GeSnSe2 [P4/mmm]; HSE06; E<sub>form</sub>: -0.23 eV atom⁻¹
VTi2SiC4 [P3m1]; HSE06; lowest zone-center optical phonon frequency (negative if imaginary): 102.0 1/cm